Calculated properties

AlNbO4 (P2/c)
functional: PBEsol
me*: 1.34 mₑ

CsCl-type RuSi (Pm-3m), -2.4% uniaxial strain along [111]
functional: HSE06
remark: without LO-TO splitting
ω_max(Γ): 294 cm-1

BeMg3S4 (Cm)
functional: r2SCAN
hole conductivity effective mass (directional harmonic mean): 0.727 mₑ
maximum phonon frequency at Γ (simulation cell): 524.8 cm-1

Ca3La2 (R-3m), at 4 GPa
functional: PET-OMat-S (machine-learned potential)
remark: without LO-TO splitting
ω_max(Γ): 185 cm-1

Sc4BiSb3Se4 (I4mm)
functional: vdW-DF-C09
remark: doubtful: it includes the strain energy of another functional's geometry
enthalpy of formation: -1.15 eV atom⁻¹

Ti3Fe6In2Ga (Immm)
functional: r2SCAN
remark: doubtful
net magnetic moment μ: 0.92 μB/atom

Ca2CuIn (P4/mmm), on the lattice of Ca2AgIn
functional: r2SCAN
density of electronic states g(E) within roughly 0.2 eV on either side of the Fermi level: 0.659 states/eV per atom
orientationally averaged unscreened plasma frequency: 5.448 eV
ab-plane unscreened plasma frequency: 5.885 eV
intraband plasma energy for polarisation parallel to the c axis: 4.447 eV
direction-averaged ρλ: 12.63 10⁻¹⁶ Ω m²
basal-plane resistivity scaling figure of merit (ρ0λ): 11.82 10⁻¹⁶ Ω m²

Cu2TlAlSe4 (I-4)
functional: HSE06
hole conductivity effective mass (directional harmonic mean): 0.232 mₑ